When the (010) surface of CoPW (space group Pnma) (film thickness 3.8 Å) is calculated with LDA, the computed band gap is 0.00 eV.

When the (11-20) surface of Li2NbO6Ta (space group R-3) (film thickness 5.2 Å) is calculated with HSE06@PBE (remark: doubtful: the cells may differ in a second way, such as a distortion that only some of them made, so their differences needn't come from the stated change), the computed band gap is 5.57 eV.